Crystal, Case, Functional, Remark, Overall reaction energy per atom removed [eV]
HfF4(100), "reaction Hf* + 4 F* + 4 HCOOH(g) → Hf vacancy + Hf(HCOO)4(g) + 4 HF(g) at a top Hf atom (originally bonded to 6 F), 1.52 nm² cell", ωB97M-V//r2SCAN+rVV10, r2SCAN+rVV10 missed its lab check on which materials etch, 4.17